Relaxed structures from a DFT study of a Si vacancy near the interface of HfO2/SiO2 on Si(001)

They can include metastable forms and reference structures, such as a clean host or a free molecule. Learned potentials proposed many of the starting structures, and made any amorphous part.

A periodic cell (H4Hf33O130Si121, charge -3, net moment 1 μB), relaxed in HSE06:
288
Lattice="10.8885 0 0 0 10.8885 0 1.0762 -0.3654 37.9438" pbc="T T T"
O 2.937 8.34 0.01
O 2.816 2.768 0.169
O 8.269 8.152 0.218
Si 3.992 3.891 0.334
Si 9.421 9.296 0.305
Si 1.954 7.101 0.424
Si 1.565 1.766 0.471
Si 7.153 7.017 0.541
Si 4.047 9.445 0.494
Si 7.457 1.835 0.636
Si 9.12 3.616 0.682
Si 0.179 8.176 1.604
Si 2.788 0.114 1.702
Si 5.62 2.827 1.715
Si 8.439 0.046 1.753
Si 2.982 5.508 1.758
Si 5.581 8.233 1.79
Si 0.063 2.8 1.89
Si 8.243 5.433 1.859
Si 1.486 9.56 3.045
Si 4.216 1.465 3.071
Si 1.508 4.206 3.111
Si 9.7 6.842 3.077
Si 6.981 9.617 3.092
Si 9.742 1.327 3.224
Si 6.86 4.157 3.225
Si 4.296 6.839 3.181
Si 5.582 0.077 4.425
Si 2.867 8.223 4.44
Si 0.212 -0.019 4.523
Si 8.302 2.744 4.466
Si 2.883 2.854 4.481
Si 0.155 5.526 4.479
Si 8.291 8.201 4.462
Si 5.581 5.518 4.62
Si 1.558 1.416 5.81
Si 6.926 1.426 5.818
Si 9.663 4.134 5.812
Si 1.517 6.86 5.82
Si 9.678 9.539 5.816
Si 4.262 9.582 5.801
Si 4.159 4.245 5.969
Si 6.9 6.916 5.955
Si 8.316 0.034 7.12
Si 11.054 2.756 7.141
Si 2.896 0.036 7.157
Si 5.577 2.8 7.177
Si 8.314 5.496 7.203
Si 11.062 8.207 7.159
Si 2.876 5.726 7.375
Si 5.413 8.208 7.359
Si 9.717 1.341 8.472
Si 4.299 1.367 8.522
Si 1.541 4.131 8.469
Si 9.748 6.81 8.536
Si 1.766 9.322 8.469
Si 6.999 9.551 8.479
Si 6.873 4.196 8.556
Si 3.636 7.46 9.17
Si 11.149 10.754 9.73
Si 8.31 2.724 9.831
Si 2.949 2.788 9.813
Si 5.689 -0.003 9.867
Si 11.112 5.431 9.887
Si 5.427 5.648 9.873
Si 8.35 8.165 9.852
Si 4.38 9.26 10.937
Si 1.598 1.294 10.997
Si 1.83 6.788 10.964
Si 9.707 4.041 11.159
Si 7.002 6.762 11.201
Si 9.773 9.482 11.196
Si 7.05 1.317 11.252
Si 4.35 4.079 11.253
Si 3.028 -0.105 12.199
Si 11.096 2.58 12.357
Si 0.362 8.079 12.393
Si 8.372 5.409 12.532
Si 8.381 -0.097 12.63
Si 5.697 2.67 12.608
Si 2.973 5.465 12.552
Si 5.723 8.161 12.574
Si 1.545 3.981 13.642
Si 1.715 9.535 13.638
Si 4.278 1.192 13.774
Si 9.814 6.783 13.819
Si 9.812 1.279 13.864
Si 7.031 4.066 13.972
Si 4.297 6.87 13.977
Si 7.048 9.441 14.101
Si 2.643 2.43 14.954
Si 10.95 5.123 14.989
Si 0.596 0.118 15.052
Si 8.746 2.922 15.127
Si 3.326 8.721 15.131
Si 5.125 10.354 15.15
Si 5.908 5.734 15.242
Si 8.309 7.808 15.38
O 1.597 1.315 15.541
O 9.843 4.051 15.623
O 7.143 6.708 15.687
H 0.841 5.736 16.09
O 3.082 3.251 16.306
H 5.354 -0.058 16.547
O 8.203 2.152 16.474
O 11.23 10.175 16.458
O 2.542 8.619 16.617
O 5.201 5.376 16.677
O 8.952 8.043 16.902
Si 1.323 9.318 17.434
Si 2.616 3.348 17.845
O 6.509 3.494 17.898
Si 7.903 2.676 17.966
O 1.105 3.965 18.022
O 10.071 5.892 17.988
Si 5.353 4.608 18.069
Si 9.834 7.485 18.145
O 11.277 8.21 18.157
O 9.26 3.446 18.45
O 2.668 1.875 18.483
O 3.854 4.163 18.536
Si 10.538 4.462 18.6
O 1.965 10.238 18.607
O 7.534 1.462 18.948
O 5.948 5.524 19.27
Si 2.061 0.736 19.423
O 9.097 7.76 19.604
O 0.565 1.241 19.835
O 6.686 10.058 19.964
Si 7.563 0.517 20.241
O 10.738 4.673 20.184
O 9.153 0.213 20.472
O 2.943 0.58 20.765
Si 6.383 5.159 20.785
Si 10.426 1.007 21.034
O 7.82 4.492 21.063
Si 9.217 7.971 21.209
Hf 5.988 8.779 21.282
O 5.269 4.147 21.426
O 6.385 6.624 21.491
O 7.088 1.19 21.622
O 4.131 8.191 21.642
O 3.219 5.746 21.662
O 10.343 8.936 21.689
Hf 9.714 4.444 21.788
O 10.055 2.386 21.876
O 9.324 6.542 22.031
O 7.858 8.516 22.009
O 2.834 3.153 22.116
O 1.575 7.73 22.145
Si 3.874 4.366 22.174
O 11.137 0.283 22.302
Si 3.046 7.212 22.312
O 5.421 10.219 22.574
Hf 3.121 1.047 22.66
O 11.259 4.786 23.125
Hf 0.742 9.247 23.143
Hf 7.582 6.633 23.311
O 2.665 9.987 23.28
Hf 6.585 0.836 23.514
O 4.842 1.871 23.507
O 1.627 1.819 23.719
O 3.844 4.576 23.834
O 6.459 5.012 23.825
Hf 10.461 1.551 23.934
O 8.847 4.867 23.934
O 8.426 1.985 24
O 3.404 7.243 23.973
O 5.891 7.624 24.017
Hf 1.836 3.839 24.158
Hf 4.473 9.242 24.207
Hf 10.421 6.046 24.701
O 11.473 7.854 24.67
O 10.693 10.637 24.733
O 8.746 7.446 24.751
O 6.312 10.144 24.867
Hf 7.488 3.61 25.012
Hf 5.034 5.936 24.979
O 3.828 0.263 25.182
O 11.014 3.046 25.247
O 1.383 5.497 25.399
O 6.528 1.718 25.46
Hf 4.5 2.231 25.667
O 2.686 3.051 25.884
O 5.569 4.029 25.944
Hf 2.133 7.315 26.043
O 3.679 8.707 26.03
O 6.705 6.296 26.305
O 3.738 6.019 26.502
O 8.638 9.787 26.525
O 9.841 6.008 26.586
Hf 6.712 -0.253 26.784
Hf 8.343 7.641 26.772
Hf 10.542 10.435 26.798
O 1.543 0.779 26.932
O 7.98 3.77 26.903
O 1.314 9.136 26.921
Hf 3.133 10.439 26.994
O 9.977 1.468 27.068
Hf 0.966 2.692 27.169
O 4.639 1.191 27.406
O 6.718 8.738 27.62
Hf 6.532 4.99 27.889
O 10.016 7.944 28.011
O 1.913 6.884 28.078
O 7.243 1.182 28.16
O 10.392 3.919 28.209
O 2.254 3.787 28.341
Hf 8.866 2.503 28.369
O 4.915 3.838 28.544
Hf 3.409 5.476 28.513
O 8.071 6.175 28.542
Hf 10.002 5.873 28.72
O 5.212 6.492 28.831
O 10.624 10.343 28.885
Hf 0.841 8.535 29.006
O 2.775 9.721 28.973
Hf 5.581 1.966 29.173
O 0.913 1.891 29.408
O 7.298 3.492 29.406
Hf 5.766 8.417 29.359
O 5.415 10.566 29.635
O 3.741 1.572 29.956
O 11.057 6.958 30.133
Hf 2.341 3.005 30.233
O 9.243 1.878 30.265
O 2.871 5.146 30.394
O 7.339 8.248 30.41
Hf 10.875 0.505 30.6
Hf 3.645 10.435 30.575
O 9.542 4.65 30.794
O 11.735 9.384 30.922
O 4.461 8.568 30.952
O 5.845 2.561 31.267
Hf 7.912 3.276 31.395
O 1.932 0.872 31.635
O 1.061 3.718 31.708
Si 10.576 4.517 32.013
Si 7.69 8.446 31.965
O 3.5 3.435 32.095
O 7.077 4.962 32.115
O 9.15 7.88 32.214
Hf 11.135 7.891 32.167
O 9.869 0.147 32.313
O 2.397 7.256 32.27
O 7.46 9.992 32.356
Si 4.822 2.644 32.534
Hf 2.508 5.23 32.482
O 7.808 1.752 32.645
O 11.234 5.843 32.644
O 3.205 9.881 32.743
O 6.504 7.628 32.807
O 4.237 1.159 32.889
Si 8.4 0.295 32.957
Si 2.727 0.513 33.026
O 4.731 5.989 32.966
Hf 4.058 7.994 32.974
O 9.784 3.624 33.139
Si 6.379 5.974 33.126
O 5.409 3.341 33.886
O 11.152 8.744 33.959
O 1.906 0.824 34.343
O 2.443 5.265 34.444
O 7.176 5.864 34.543
O 8.241 0.12 34.58
Si 9.978 3.472 34.795
O 3.416 7.672 34.836
O 11.499 2.916 35.144
O 8.779 2.54 35.298
O 9.611 4.941 35.345
O 9.242 7.484 35.277
O 3.467 2.558 35.364
Si 5.089 2.828 35.418
Si 10.732 8.169 35.399
O 6.182 1.608 35.546
Si 1.941 1.976 35.497
Si 8.46 6.089 35.528
Si 2.444 6.514 35.469
Si 7.793 1.284 35.607
O 11.819 7.026 35.739
O 10.775 9.239 36.644
O 5.405 3.825 36.663
O 1.855 1.272 36.945
O 2.858 5.963 36.937
O 7.823 6.038 37.014
O 8.118 0.84 37.109
H 5.761 9.646 37.215
H 10.646 3.661 37.279

A periodic cell (H8Hf66O260Si243, charge +2), relaxed in HSE06:
577
Lattice="10.8885 10.8885 0 -10.8885 10.8885 0 1.0762 -0.3654 37.9438" pbc="T T T"
O -2.562 8.121 0.237
O -8.026 13.621 0.186
O 2.86 13.618 0.186
O -2.563 19.01 0.238
Si -1.416 9.269 0.258
Si -6.846 14.74 0.283
Si 4.037 14.742 0.286
Si -1.415 20.157 0.257
Si 1.602 1.733 0.425
Si 2.013 7.054 0.36
Si -6.775 9.405 0.436
Si 4.112 9.398 0.417
Si 1.597 12.621 0.418
Si 2.015 17.949 0.366
Si -3.673 6.974 0.5
Si -3.678 17.863 0.489
Si -1.697 3.584 0.623
Si -3.375 12.684 0.57
Si 7.518 12.692 0.571
Si -1.706 14.465 0.615
Si 0.253 8.146 1.539
Si 0.251 19.042 1.546
Si 2.835 10.947 1.617
Si -8.053 10.959 1.641
Si 3.035 5.465 1.708
Si -5.248 8.193 1.744
Si 5.642 8.2 1.735
Si -2.398 10.907 1.709
Si 8.498 10.913 1.709
Si -5.209 13.671 1.659
Si 5.686 13.674 1.663
Si 3.034 16.357 1.712
Si -2.56 5.39 1.817
Si -2.576 16.276 1.799
Si 0.111 2.768 1.865
Si 0.104 13.654 1.854
Si -1.079 6.805 3.008
Si -9.353 9.535 2.999
Si 1.525 9.542 2.985
Si -3.849 9.574 3.036
Si 7.041 9.576 3.031
Si -6.604 12.285 2.996
Si 4.27 12.274 2.972
Si -1.092 17.677 2.987
Si 1.576 4.169 3.07
Si -6.542 6.804 3.122
Si 4.347 6.809 3.109
Si 1.565 15.052 3.055
Si -1.098 1.297 3.194
Si -3.957 4.114 3.161
Si -1.103 12.184 3.185
Si -3.958 14.994 3.153
Si -2.529 2.715 4.433
Si 2.93 2.765 4.399
Si -7.972 8.191 4.38
Si -2.483 8.166 4.362
Si 2.911 8.191 4.359
Si -5.255 10.912 4.378
Si 5.655 10.93 4.368
Si -2.538 13.597 4.431
Si 2.931 13.636 4.369
Si 0.221 16.378 4.433
Si -2.468 19.074 4.353
Si -5.243 5.471 4.531
Si 0.241 5.485 4.457
Si 5.639 5.473 4.515
Si -10.622 10.844 4.49
Si 0.256 10.838 4.486
Si 4.245 9.569 5.734
Si -1.149 4.1 5.775
Si 4.279 4.121 5.84
Si -3.83 6.838 5.795
Si 1.596 6.881 5.805
Si -6.599 9.541 5.753
Si -1.16 9.505 5.778
Si -3.902 12.246 5.765
Si -9.272 12.266 5.79
Si 1.6 12.269 5.769
Si 6.983 12.264 5.777
Si -1.149 14.976 5.757
Si 4.252 14.975 5.793
Si -3.813 17.693 5.782
Si 1.574 17.733 5.77
Si -1.14 20.386 5.791
Si 5.798 8.346 6.985
Si 0.22 2.734 7.117
Si -5.229 8.188 7.128
Si -2.533 10.881 7.104
Si 8.373 10.895 7.083
Si -5.252 13.598 7.13
Si 0.214 13.618 7.123
Si 5.637 13.628 7.131
Si 2.911 16.362 7.127
Si -2.501 5.45 7.156
Si 2.903 5.487 7.172
Si 0.182 8.162 7.154
Si -7.933 10.901 7.152
Si 2.948 10.93 7.154
Si -2.473 16.338 7.159
Si 0.218 19.047 7.155
Si -1.176 12.244 8.448
Si -1.168 1.366 8.48
Si -3.891 4.085 8.491
Si 1.565 4.123 8.52
Si -6.594 6.808 8.481
Si -1.154 6.805 8.53
Si -9.313 9.527 8.492
Si -3.865 9.541 8.492
Si 1.579 9.516 8.454
Si 7.04 9.563 8.536
Si -6.575 12.257 8.519
Si 4.313 12.282 8.512
Si -3.894 14.973 8.452
Si 1.561 15.003 8.476
Si -1.128 17.695 8.527
Si 2.942 2.758 9.833
Si -7.935 8.177 9.848
Si 2.921 8.168 9.845
Si 0.166 10.859 9.822
Si 11.055 10.86 9.818
Si 8.339 13.593 9.845
Si 2.951 13.679 9.829
Si -5.245 5.446 9.853
Si 0.18 5.43 9.885
Si 5.683 5.369 9.911
Si -2.533 8.169 9.87
Si 8.387 8.17 9.869
Si -5.199 10.901 9.86
Si 5.685 10.933 9.865
Si -2.543 13.589 9.857
Si 0.217 16.327 9.877
Si 1.561 12.26 11.046
Si 1.549 1.365 11.073
Si 4.383 9.486 11.15
Si -1.22 4.071 11.2
Si -3.907 6.81 11.215
Si 1.59 6.781 11.194
Si 6.96 6.847 11.19
Si -6.536 9.527 11.191
Si -1.187 9.527 11.245
Si -1.202 14.97 11.175
Si 1.588 17.708 11.207
Si 4.274 4.089 11.271
Si 9.707 9.54 11.263
Si -3.869 12.236 11.272
Si 7.027 12.248 11.288
Si 4.313 14.995 11.263
Si 0.164 2.644 12.427
Si 2.945 10.933 12.356
Si -7.928 10.96 12.394
Si 0.171 13.53 12.419
Si -2.576 16.324 12.543
Si -2.566 5.452 12.571
Si 2.955 5.51 12.615
Si -5.211 8.176 12.626
Si 0.219 8.17 12.556
Si 5.673 8.175 12.642
Si 5.668 13.615 12.649
Si 2.964 16.406 12.598
Si 0.218 19.054 12.564
Si -2.563 10.838 12.685
Si 8.326 10.845 12.691
Si -5.21 13.602 12.65
Si 1.518 4.032 13.701
Si -9.227 9.595 13.738
Si 1.664 9.587 13.724
Si 1.524 14.93 13.685
Si -1.159 6.805 13.908
Si -6.624 12.194 13.917
Si -1.109 12.2 13.903
Si 4.264 12.175 13.883
Si 9.781 12.202 13.922
Si -1.185 17.702 13.889
Si -6.639 6.922 14.042
Si 4.242 6.917 14.048
Si -3.895 15.005 14.009
Si 6.999 15 14.026
Si -3.888 9.471 14.141
Si 7.003 9.479 14.148
Si 2.608 13.397 15.042
Si 0.022 16.061 15.03
Si 2.615 2.516 15.063
Si 0.037 5.175 15.059
Si 0.55 11.061 15.143
Si 0.555 0.174 15.157
Si -2.173 2.955 15.183
Si -7.613 8.775 15.214
Si 3.272 8.776 15.213
Si -5.791 10.4 15.221
Si 5.089 10.402 15.213
Si -2.175 13.839 15.168
Si -5.042 5.765 15.309
Si 5.842 5.759 15.313
Si -2.643 7.842 15.456
Si 8.239 7.835 15.456
O 1.556 1.388 15.575
O -1.06 4.079 15.636
O 1.547 12.275 15.563
O -1.066 14.964 15.622
O -3.819 6.755 15.73
O 7.057 6.756 15.735
H 0.827 5.801 16.14
H 0.793 16.716 16.107
O 3.033 3.331 16.394
O 3.046 14.198 16.376
O 0.317 10.235 16.533
O -2.731 13.073 16.489
O 8.174 13.066 16.505
H -5.508 10.839 16.615
H 5.366 10.85 16.606
O 0.317 21.131 16.55
O 5.109 5.404 16.712
O 2.492 8.658 16.67
O 5.11 16.313 16.713
O 2.496 19.549 16.675
O -1.973 8.093 16.931
O -1.969 18.974 16.926
Si 1.286 9.365 17.529
Si 1.29 20.254 17.534
O 6.473 14.448 17.839
Si 2.578 14.27 17.931
O -4.422 14.435 17.857
Si 2.573 3.387 17.95
O -0.853 5.923 17.971
Si -3.037 13.608 17.993
Si 7.851 13.613 18
O 1.063 14.882 18.039
O -0.849 16.808 17.967
O 1.058 3.995 18.063
Si 5.309 4.641 18.12
Si 5.311 15.537 18.112
Si -1.1 7.508 18.189
O 0.338 8.248 18.198
Si -1.095 18.393 18.186
O 0.341 19.133 18.198
O -1.67 14.373 18.446
O -1.675 3.49 18.465
O -8.236 12.791 18.547
O 2.651 12.79 18.54
O 3.819 4.207 18.613
Si -0.398 4.506 18.642
O 3.821 15.092 18.596
Si -0.392 15.387 18.629
O -8.923 10.269 18.683
O 1.962 10.273 18.673
O -3.441 12.401 18.956
O 7.428 12.418 18.97
O -4.947 5.557 19.287
O 5.945 5.56 19.284
Si -8.83 11.659 19.522
Si 2.057 11.66 19.516
O -1.872 7.758 19.612
O -1.871 18.643 19.608
O 0.556 1.273 19.885
O 0.553 12.162 19.88
O -4.234 10.088 19.966
O 6.653 10.091 19.967
O -0.187 4.747 20.207
Si -3.367 11.444 20.247
Si 7.518 11.448 20.25
O -0.182 15.618 20.196
O -1.771 11.161 20.427
O 9.116 11.168 20.417
Si -4.514 5.196 20.81
Si -4.51 16.085 20.808
O -7.959 11.496 20.86
O 2.927 11.496 20.854
Si -0.513 1.043 21.05
Si -0.51 11.93 21.05
O -3.074 4.54 21.081
O -3.07 15.428 21.077
Si -1.696 8 21.215
Si -1.693 18.887 21.21
Hf -4.901 8.814 21.301
Hf 5.989 8.816 21.303
O -5.619 15.065 21.436
O 5.267 15.063 21.438
O -4.519 6.674 21.494
O 6.373 6.674 21.492
O -0.53 8.955 21.594
O -3.823 12.107 21.635
O 7.069 12.104 21.642
O -0.526 19.843 21.586
O 3.243 5.778 21.668
O 3.243 16.666 21.669
Hf -1.185 4.477 21.831
Hf -1.18 15.365 21.824
O -0.865 2.428 21.887
O -6.745 8.246 21.87
O 4.145 8.245 21.863
O -0.863 13.316 21.887
O -3.04 8.574 22.028
O 7.853 8.573 22.025
O -1.583 6.587 22.057
O 1.552 7.722 22.147
O -1.579 17.474 22.052
O 1.551 18.609 22.148
O 2.847 3.167 22.174
Si 3.88 4.39 22.199
O 2.845 14.055 22.172
Si 3.878 15.277 22.2
O 0.139 11.178 22.33
O 11.016 11.177 22.332
Si 3.013 7.209 22.367
Si 3.011 18.096 22.37
O -5.485 10.278 22.577
O 5.403 10.279 22.579
Hf -7.755 11.944 22.78
Hf 3.133 11.944 22.776
O 0.381 4.821 23.146
Hf 0.692 9.25 23.123
O 0.383 15.709 23.143
Hf 0.69 20.138 23.122
Hf -3.318 6.655 23.324
O -8.305 9.978 23.276
O 2.587 9.979 23.275
Hf -3.315 17.543 23.321
Hf -4.316 11.753 23.528
Hf 6.572 11.753 23.533
O -6.002 12.845 23.575
O 4.884 12.844 23.576
O 1.574 1.836 23.712
O 1.577 12.723 23.715
O -4.425 5.031 23.826
O -4.423 15.92 23.824
Hf -0.461 1.559 23.95
O 3.833 4.623 23.851
O -2.041 4.883 23.938
Hf -0.459 12.448 23.948
O 3.832 15.51 23.852
O -2.039 15.771 23.934
O 3.346 7.235 24.039
O -5.015 7.629 24.038
O 5.875 7.63 24.034
O -2.489 12.891 23.999
O 8.398 12.893 24.003
O 3.344 18.121 24.041
Hf -6.455 9.214 24.128
Hf 4.435 9.215 24.13
Hf 1.836 3.847 24.175
Hf 1.836 14.735 24.176
Hf -0.47 6.049 24.728
O 0.567 7.845 24.656
O -0.253 10.63 24.732
O 10.635 10.63 24.734
Hf -0.47 16.937 24.727
O 0.566 18.734 24.655
O -2.167 7.455 24.78
O -2.166 18.344 24.778
O -4.677 10.173 24.894
O 6.212 10.172 24.897
Hf 5.037 5.94 24.989
Hf -3.396 14.515 25.014
Hf 7.491 14.516 25.017
Hf 5.035 16.827 24.991
O -7.185 11.238 25.062
O 3.704 11.236 25.065
O 0.11 3.081 25.257
O 0.109 13.969 25.256
O 1.369 5.501 25.452
O -4.319 12.584 25.527
O 6.568 12.584 25.53
O 1.369 16.389 25.452
Hf -6.357 13.097 25.709
Hf 4.53 13.096 25.709
O 2.706 3.022 25.889
O 2.705 13.912 25.891
O -5.31 14.916 25.929
O 5.576 14.915 25.932
Hf 2.149 7.333 26.008
O -7.188 8.791 26.024
O 3.702 8.79 26.026
Hf 2.148 18.222 26.009
O -4.198 6.286 26.329
O 6.691 6.287 26.328
O 3.748 6.044 26.507
O -2.283 9.782 26.517
O 8.605 9.782 26.518
O 3.747 16.933 26.509
O -1.109 6.011 26.604
O -1.108 16.9 26.603
Hf -2.593 7.596 26.781
Hf 8.296 7.596 26.779
Hf -0.365 10.445 26.787
Hf 10.523 10.445 26.788
Hf -4.065 10.658 26.754
Hf 6.823 10.658 26.758
O 1.452 0.79 26.861
O -2.911 3.769 26.913
O 1.275 9.136 26.871
Hf -7.875 10.487 26.91
Hf 3.014 10.487 26.911
O 1.452 11.678 26.861
O -2.91 14.658 26.91
O 1.274 20.025 26.871
O -0.964 1.473 27.045
O -0.964 12.361 27.044
Hf 0.93 2.727 27.158
Hf 0.93 13.616 27.159
O -6.204 11.803 27.347
O 4.683 11.805 27.349
O -4.383 8.838 27.565
O 6.506 8.837 27.565
Hf -4.385 4.935 27.899
Hf -4.384 15.823 27.896
O -0.918 7.946 28.019
O -0.918 18.834 28.018
O 1.931 6.912 28.064
O 1.93 17.8 28.065
O -0.509 3.928 28.206
O -3.635 12.042 28.182
O 7.254 12.043 28.184
O -0.51 14.817 28.204
O 2.236 3.798 28.32
O 2.236 14.687 28.323
Hf -2.024 13.401 28.378
Hf 8.865 13.401 28.381
Hf 3.372 5.484 28.489
O -2.868 6.188 28.547
O -5.986 14.581 28.468
O 4.903 14.583 28.471
Hf 3.371 16.373 28.492
O -2.868 17.076 28.546
Hf -0.936 5.874 28.743
Hf -0.936 16.763 28.742
O -5.678 6.414 28.848
O 5.211 6.412 28.846
O -8.12 9.727 28.87
O 2.768 9.727 28.872
O -0.271 10.341 28.868
O 10.617 10.341 28.87
Hf 0.828 8.525 28.972
Hf 0.828 19.414 28.972
Hf -5.301 12.781 29.201
Hf 5.588 12.783 29.201
O 0.917 1.882 29.367
Hf -5.121 8.35 29.393
Hf 5.769 8.348 29.393
O 0.917 12.771 29.366
O -3.598 14.367 29.411
O 7.291 14.368 29.414
O -5.494 10.496 29.648
O 5.395 10.495 29.647
O -7.164 12.408 29.906
O 3.726 12.409 29.907
O 0.169 6.953 30.114
O 0.169 17.842 30.114
Hf 2.352 2.985 30.203
Hf 2.353 13.873 30.205
O -1.63 12.768 30.269
O 9.258 12.768 30.271
O 2.889 5.122 30.376
O -3.514 8.231 30.385
O 7.377 8.234 30.384
O 2.889 16.01 30.379
Hf -7.291 10.378 30.522
Hf 3.6 10.377 30.521
Hf -0.001 11.386 30.58
Hf 10.887 11.387 30.582
O -1.349 4.651 30.774
O -1.348 15.54 30.772
O -6.474 8.497 30.903
O 4.415 8.496 30.903
O 0.907 9.371 30.881
O 0.91 20.26 30.881
O -5.033 13.384 31.249
O 5.856 13.385 31.251
Hf -2.964 14.138 31.395
Hf 7.925 14.138 31.398
O 1.94 0.859 31.615
O 1.941 11.748 31.612
O 1.069 3.7 31.671
O 1.069 14.587 31.674
Si -3.173 8.424 31.948
Si 7.717 8.425 31.947
Si -0.301 4.504 31.981
Si -0.301 15.393 31.98
O 3.517 3.404 32.061
O -3.81 4.928 32.11
Hf 0.273 7.874 32.131
O 3.517 14.293 32.065
O -3.813 15.816 32.101
Hf 0.275 18.762 32.131
O -1.714 7.864 32.206
O -1.712 18.753 32.206
O 2.404 7.227 32.263
O -3.421 9.967 32.336
O 7.467 9.967 32.337
O -1.006 10.995 32.281
O 9.883 10.995 32.283
O 2.405 18.114 32.264
Hf 2.521 5.201 32.454
Si -6.06 13.495 32.513
Si 4.829 13.494 32.515
Hf 2.521 16.089 32.457
O 0.358 5.825 32.618
O -3.063 12.614 32.65
O 0.359 16.714 32.618
O -7.674 9.853 32.705
O 3.214 9.852 32.705
O 7.826 12.614 32.652
O -4.372 7.601 32.771
O 6.516 7.601 32.766
Si -2.471 11.15 32.931
Si 8.418 11.15 32.933
O -6.644 12.025 32.9
O 4.245 12.023 32.898
O 4.739 5.967 32.957
Hf -6.823 7.969 32.957
Hf 4.064 7.968 32.956
Si -8.149 11.372 32.999
Si 2.739 11.372 32.996
O 4.74 16.855 32.962
O -1.091 3.599 33.106
Si -4.501 5.953 33.109
Si 6.386 5.953 33.101
O -1.093 14.49 33.105
O 0.304 8.711 33.938
O -5.461 14.202 33.858
O 5.429 14.199 33.86
O 0.307 19.601 33.937
O 1.925 0.787 34.327
O 1.923 11.678 34.321
O 2.442 5.22 34.422
O 2.443 16.113 34.426
O -3.695 5.853 34.529
O -3.694 16.74 34.519
O -2.612 10.968 34.558
O 8.277 10.967 34.56
Si -0.888 3.443 34.755
O 3.427 7.637 34.825
Si -0.89 14.333 34.754
O 3.427 18.532 34.825
O 0.631 2.886 35.124
O 0.63 13.778 35.121
O -1.25 4.909 35.32
O -1.619 7.461 35.276
O -2.077 13.4 35.292
O 8.812 13.4 35.293
O -1.253 15.799 35.32
O -1.618 18.352 35.271
O 3.493 2.526 35.368
Si 2.456 6.473 35.432
Si -0.124 8.136 35.366
O 3.493 13.415 35.366
Si -5.773 13.678 35.378
Si 5.116 13.676 35.38
Si 2.457 17.368 35.435
Si -0.124 19.027 35.365
Si 1.962 1.949 35.46
Si -2.397 6.06 35.488
O -4.677 12.467 35.531
O 6.213 12.465 35.536
Si 1.961 12.84 35.455
Si -2.399 16.952 35.48
Si -3.066 12.14 35.563
Si 7.825 12.14 35.566
O 0.954 6.998 35.754
O 0.954 17.89 35.757
O -0.081 9.219 36.617
O -5.45 14.678 36.634
O 5.438 14.676 36.637
O -0.085 20.109 36.616
O 1.876 1.254 36.928
O 2.884 5.905 36.904
O 1.875 12.141 36.921
O 2.89 16.805 36.907
O -3.014 5.995 36.996
O -3.026 16.896 36.984
O -2.743 11.682 37.075
O 8.152 11.684 37.078
H -0.126 3.654 37.248
H -5.059 9.621 37.172
H 5.837 9.607 37.155
H -0.142 14.54 37.239
O -6.798 7.923 37.922
O 4.103 7.901 37.909
